Computed values

| Formula | Space group | System | Functional | Calculated smallest direct gap [eV] | expt. |
|---|---|---|---|---|---|
| Ge3SiO8 | Pmmm | - | DFT (PBEsol) | 2.218 | - |
| NaAg3HfSe4 | P-43m | - | HISS | 3.008 | - |
| MgGe₂S₂Se | Immm | - | SCAN0 | 1.982 | - |
| RbScSe₂ | P-3m1 | - | GW (G0W0 from HSE06) | 3.403 | - |
| GaAlN₂ | R3m | uniaxial [11-20] strain of +1% | r2SCAN+D3(BJ) | 3.200 | - |
| hexagonal GST-147 | - | uniaxial [11-20] strain of +0.75% | HSE06 hybrid DFT | 0.523 | - |
| K₄IClBr₂ | I-4 | +0.75% (001) biaxial strain | evGW0@r2SCAN | 7.179 | - |
| Pb₃S₂Se | C2/c | - | r2SCANh | 1.052 | - |
| germanium dioxide | Pbca | in the TiO₂ lattice | r2SCAN meta-GGA | 1.663 | unstrained GeO2 (rutile, P42/mnm): optical gap = 5.35 eV (direct-allowed transition) |
| MgCd₂Zn₄O₇ | Cm | -1% (001) biaxial strain | TASK | 2.141 | - |
| Hf2S3Se | Pm | - | HSE06+D3 | 1.735 | - |
| oxygen | P3₂21 | - | RS-DDH | 8.898 | - |